Task: estimate the r2SCAN meta-GGA result for the recoil ejection of H from the surface of HF-modified Si(100) (6.8 HF nm⁻² added to the bare p(2×2) buckled-dimer surface) (primary knock-on atom H, 1.88 Å deeper than the outermost atom, 1 H–Si bond to the slab, directed along the normal toward vacuum, 1.18 nm² cell, 0 K).
Answer: length of the H-Si bond anchoring it to the surface prior to recoil 1.48 Å and initial Bader charge of the H recoil atom -0.58 e